compound  space group  case  theory  remark  result  experimental value
NiAs-type CrTe  P63/mmc  +1.2% biaxial strain in the (11-20) plane  BLYP  -  density of states N(E) averaged over approximately E_F ± 0.2 eV 0.735 states/eV per atom; degree of spin polarisation around E_F 35.48 %; largest atomic spin magnetic moment 3.315 Bohr magnetons  unstrained CrTe (NiAs type, P63/mmc): ordered moment = 2.45 μB (for Cr)
ZrTaC2  R-3m  -  RPBE  -  density of states N(E) averaged over approximately E_F ± 0.2 eV 0.282 states/eV per atom; average electron speed at the Fermi level 7.324 10⁵ m/s  -
NiCu3  Cmmm  at 6 GPa  DFT (PBEsol)  -  density of states N(E) averaged over approximately E_F ± 0.2 eV 0.492 states/eV per atom; average electron speed at the Fermi level 5.604 10⁵ m/s  -
Zr3NbC4  R-3m  -1% biaxial strain in the (0001) plane  DFT (r2SCAN)  -  density of states N(E) averaged over approximately E_F ± 0.2 eV 0.245 states/eV per atom; energy difference ΔE with respect to the unstrained lattice 4.593 meV per atom; average in-plane normal stress (+ tensile, − compressive) -5.729 GPa  -
Cu₂AgCo₂  R3̄m  -  DFT (r2SCAN)  -  density of states N(E) averaged over approximately E_F ± 0.2 eV 0.508 states/eV per atom; degree of spin polarisation around E_F -47.00 %; largest atomic spin magnetic moment 1.900 Bohr magnetons  -
Nb2Mo3  C2/m  +2% uniaxial strain along [100]  optB86b-vdW  -  density of states N(E) averaged over approximately E_F ± 0.2 eV 0.573 states/eV per atom  -
D03 AlCu₃  Fm3̄m  using the Ni₃Al cell parameters  DFT (r2SCAN)  -  density of states N(E) averaged over approximately E_F ± 0.2 eV 0.244 states/eV per atom; average electron speed at the Fermi level 12.50 10⁵ m/s  -
Zn₂PdRu  Pmm2  +1% isotropic strain within the (010) plane  DFT (LDA)  -  density of states N(E) averaged over approximately E_F ± 0.2 eV 0.733 states/eV per atom; average electron speed at the Fermi level 3.550 10⁵ m/s; energy difference ΔE with respect to the unstrained lattice 2.138 meV per atom; average in-plane normal stress (+ tensile, − compressive) 2.686 GPa  -
EuTiO3  I4/mcm  +2.4% biaxial strain in the (001) plane  DFT (r2SCAN)  doubtful  density of states N(E) averaged over approximately E_F ± 0.2 eV 0.553 states/eV per atom; degree of spin polarisation around E_F 74.81 %  -
B2 ruthenium monoaluminide  -  -  PBE+SOC  -  density of states N(E) averaged over approximately E_F ± 0.2 eV 0.747 states/eV per atom  -
VTaSe₅  I4mm  -  DFT (r2SCAN)  -  density of states N(E) averaged over approximately E_F ± 0.2 eV 0.482 states/eV per atom; degree of spin polarisation around E_F 61.13 %; largest atomic spin magnetic moment 1.270 Bohr magnetons  -
niobium monophosphide (NbP)  P6̄m2  -  DFT (r2SCAN)  -  density of states N(E) averaged over approximately E_F ± 0.2 eV 0.223 states/eV per atom; average electron speed at the Fermi level 3.425 10⁵ m/s  -